Computed values

a shorted capacitor of tetragonal (P4mm) BaTiO3 (001) between Au(001) electrodes, 16 cation planes thick, ending in TiO2 below and BaO above, fcc Au strained to fit the film, abrupt single-domain model, polarized toward the top interface, reached by spontaneous reversal from the opposite polarity, at the interface that the polarization points toward; r2SCAN+rVV10 (remark: not checked against measurements); number of contacts per unit area between film Ba and electrode Au atoms 6.4 per nm²; closest Ba(film)···Au(electrode) contact 3.27 Å; mean separation of film Ba and electrode Au atoms in contact across the interface 3.27 Å